Q: What does GGA-PBE give for the (110) surface of MoOS (space group F-43m, no. 216) (9.8-Å-thick slab)?
A: The γ_surf is 0.01 J/m2.

Task: estimate the PBE+rVV10L result for the (100) surface of CuBiOTe (space group P4/nmm, no. 129) (10.0-Å-thick slab) (remark: doubtful: it includes the strain energy of another functional's geometry).
Answer: γ_surf 0.55 J/m2

Task: estimate the GGA-PBE result for the (010) surface of TaNbC2 (space group C2/m, no. 12) (4.7-Å-thick slab).
Answer: γ_surf 3.29 J/m2

Task: estimate the GGA-PBE result for the (001) surface of baddeleyite-type NbNO (10.3-Å-thick slab).
Answer: γ_surf 1.28 J/m2

Q: What does PBE+D3(BJ) give for the (11-20) surface of MgZnO2 (space group R3m, no. 160) (9.7-Å-thick slab) (remark: doubtful: it includes the strain energy of another functional's geometry)?
A: The γ_surf is 1.52 J/m2.

Q: What does GGA-PBE give for the (001) surface of rock-salt PbTe (space group Fm-3m) (19.3 Å film) (remark: doubtful: it includes the strain energy of another functional's geometry)?
A: The γ_surf is 0.15 J/m2.

As measured, Sn (I41/amd) has a mean surface energy of 0.685 J/m² (at the melting point).
Task: estimate the CHGNet 0.3.0 (machine-learned potential) result for the (110) surface of fcc Sn (8.4-Å-thick slab).
Answer: γ_surf 0.23 J/m2

Task: estimate the GGA-PBE result for the (11-20) surface of GaAlPSb (space group R3m, no. 160) (8.2-Å-thick slab) (remark: doubtful: it includes the strain energy of another functional's geometry).
Answer: γ_surf 0.48 J/m2

Task: estimate the r2SCAN meta-GGA result for the (010) surface of Nb2AsP (space group Pc, no. 7) (9.6-Å-thick slab) (remark: doubtful: it includes the strain energy of another functional's geometry).
Answer: γ_surf 1.96 J/m2

Q: What does GGA-PBE give for the (11-20) surface of ilmenite LiNbO3 (7.8-Å-thick slab) (remark: doubtful: it includes the strain energy of another functional's geometry)?
A: The γ_surf is 0.79 J/m2.

Task: estimate the GGA-PBE result for the (010) surface of In3P2As (space group Imm2, no. 44) (12.8-Å-thick slab).
Answer: γ_surf 0.59 J/m2

Q: What does vdW-DF-C09 give for the (010) surface of In2GaAs3 (space group Cc, no. 9) (6.3-Å-thick slab) (remark: doubtful: it includes the strain energy of another functional's geometry)?
A: The γ_surf is 0.72 J/m2.

Q: What does GGA-PBE give for the (010) surface of HfZr5N6 (space group C2/m, no. 12) (9.6-Å-thick slab) (remark: doubtful: it includes the strain energy of another functional's geometry)?
A: The γ_surf is 2.49 J/m2.

Task: estimate the DFT-LDA result for the (11-20) surface of LaY (space group P-6m2) (7.1 Å film).
Answer: γ_surf 1.02 J/m2

Task: estimate the PET-OMAD-S (machine-learned potential) result for the (010) surface of Li3AuS2 (space group Ibam, no. 72) (11.2-Å-thick slab).
Answer: γ_surf 0.59 J/m2

Q: What does r2SCAN meta-GGA give for the (010) surface of BGaAlP3 (space group Imm2, no. 44) (5.4-Å-thick slab) (remark: doubtful: it includes the strain energy of another functional's geometry)?
A: The γ_surf is 1.07 J/m2.

Q: What does r2SCAN meta-GGA give for the (010) surface of YCoC2 (space group Amm2, no. 38) (9.0-Å-thick slab) (remark: doubtful: it includes the strain energy of another functional's geometry)?
A: The γ_surf is 2.48 J/m2.

Task: estimate the r2SCAN meta-GGA result for the (11-20) surface of SnSeTe (space group P3m1, no. 156) (4.1-Å-thick slab) (remark: doubtful: it includes the strain energy of another functional's geometry).
Answer: γ_surf 0.35 J/m2

Q: What does PET-OMAD-S (machine-learned potential) give for the (11-20) surface of RuIr (space group R-3m) (5.4 Å film)?
A: The γ_surf is 3.29 J/m2.

Experiment gives the (110) surface of ZnSe (F-43m) a surface energy of 0.6 J/m² ((110) face, fracture energy, fracture experiments).
Q: What does GGA-PBE give for the (110) surface of ZnSe (8.0-Å-thick slab)?
A: The γ_surf is 0.39 J/m2.

Task: estimate the PET-MAD-S 1.6 (machine-learned potential) result for the (010) surface of HfZrTiN3 (space group Imm2) (4.4 Å film).
Answer: γ_surf 1.50 J/m2

Task: estimate the PET-OMat-S (machine-learned potential) result for the (10-10) surface of ScAlN2 (space group R-3m, no. 166) (3.5-Å-thick slab).
Answer: γ_surf 2.01 J/m2

Task: estimate the GGA-PBE result for the (11-20) surface of AgCrSe2 (space group R3m, no. 160) (3.8-Å-thick slab).
Answer: γ_surf 0.31 J/m2

Task: estimate the EAM (force field) result for the (001) surface of PtCu2Al2 (space group C2/m) (8.9 Å film).
Answer: γ_surf 1.69 J/m2

Q: What does GGA-PBEsol give for the (11-20) surface of MgZrSb2 (space group R-3m, no. 166) (8.1-Å-thick slab)?
A: The γ_surf is 0.85 J/m2.

Q: What does SevenNet-0 (machine-learned potential) give for the (110) surface of TiNbRu2 (space group P4/mmm, no. 123) (6.6-Å-thick slab)?
A: The γ_surf is 1.54 J/m2.

Task: estimate the GGA-PBEsol result for the (110) surface of ScPdZnAl (space group F-43m, no. 216) (4.5-Å-thick slab) (remark: doubtful: it includes the strain energy of another functional's geometry).
Answer: γ_surf 1.37 J/m2

Q: What does PET-MAD-S 1.6 (machine-learned potential) give for the (10-11) surface of GeP3 (space group R-3m) (10.3 Å film)?
A: The γ_surf is 0.47 J/m2.

In experiments on CdO (Fm-3m), the mean surface energy is 0.5 J/m² (rough surface enthalpy from heat of dissolution of powder, heat of solution calorimetry).
Q: What does DFT-LDA give for the (001) surface of CdO (space group Fm-3m, no. 225) (11.6-Å-thick slab)?
A: The γ_surf is 0.82 J/m2.

Task: estimate the GGA-PBEsol result for the (11-20) surface of α-GeTe (space group R3m) (10.4 Å film).
Answer: γ_surf 0.40 J/m2

Task: estimate the GGA-PBE result for the (001) surface of rutile VO2 (space group P42/mnm) (5.6 Å film) (remark: doubtful: it includes the strain energy of another functional's geometry).
Answer: γ_surf 0.95 J/m2

Q: What does GGA-PBEsol give for the (11-20) surface of Ga4AlP2As3 (space group R3m) (3.9 Å film)?
A: The γ_surf is 0.62 J/m2.